DFT results

formula & system & theory & remark & result \\
\hline
a-Si$_3$N$_4$ with an areal density of 4.3 per nm² for NH$_2$ and 4.3 per nm² for NH & reaction N-H* + Ru(EtCp)2 → N-Ru(EtCp)* + EtCpH (Ru(EtCp)2 = bis(ethylcyclopentadienyl)ruthenium) at a full inhibitor layer of 2,2,6,6-tetramethyl-3,5-heptanedione (enol) (bound by Hthd + NH2* → C11H19O2* + NH3; 1.7 per nm²), 1.16 nm² supercell & HSE06-D3(BJ)//r²SCAN+rVV10 & not checked against measurements; from a constrained structure, not a true saddle; its edge-sharing tetrahedra may be unusually reactive; one patch of a glass that a learned potential made; the slab has a lower form & transition-state energy relative to the separated reactants 7.90 eV; activation energy from the adsorbed state 8.71 eV; transition-state destabilization by the inhibitor (positive if raised), inhibited minus uninhibited surface at their respective best sites 6.23 eV \\
a-SiO$_2$ with a surface OH coverage of 4.1 per nm² & reaction O-H* + Hf(OiPr)4 → O-Hf(OiPr)3* + iPrOH (Hf(OiPr)4 = tetraisopropoxohafnium) at a full inhibitor layer of (dimethylamino)trimethylsilane (bound by SiMe3(NMe2) + H* → SiC3H9* + C2H7N; 2.8 per nm²), less one molecule per cell,, 1.45 nm² supercell & HSE06-D3(BJ)//r²SCAN+rVV10 & not checked against measurements; from a constrained structure, not a true saddle; one patch of a glass that a learned potential made; the slab has a lower form & transition-state energy relative to the separated reactants -0.67 eV; transition-state destabilization by the inhibitor (positive if raised), inhibited minus uninhibited surface at their respective best sites 0.68 eV \\
bare W(110) & reaction HfCp(NMe2)3 → C11H22HfN3* + H* (by C-H scission; HfCp(NMe2)3 = (cyclopentadienyl)tris(dimethylamido)hafnium) at a full inhibitor layer of 1,3-dimethylimidazol-2-ylidene (bound by IMe → C5H7N2* + ½ H2; 3.4 per nm²), less one molecule per cell,, 1.48 nm² cell & r²SCAN+rVV10 & not checked against measurements & transition-state energy relative to the separated reactants -0.81 eV; activation energy from the adsorbed state 0.21 eV; transition-state destabilization by the inhibitor (positive if raised), inhibited minus uninhibited surface at their respective best sites 2.41 eV; reaction energy to the adsorbed products, relative to the separated reactants -1.91 eV \\
clean (0001) surface of ruthenium & reaction CoCp(CO)2 → C7H4CoO2* + H* (by C-H scission; CoCp(CO)2 = dicarbonyl(cyclopentadienyl)cobalt) at a full inhibitor layer of acetylacetone (enol) (bound by Hacac → C5H7O2* + ½ H2; 2.5 per nm²), 1.57 nm² supercell & r²SCAN+rVV10 & not checked against measurements; the inhibitors move aside, over an unknown barrier & transition-state energy relative to the separated reactants 0.13 eV; activation energy from the adsorbed state 0.88 eV; transition-state destabilization by the inhibitor (positive if raised), inhibited minus uninhibited surface at their respective best sites 3.35 eV; reaction energy to the adsorbed products, relative to the separated reactants -0.28 eV \\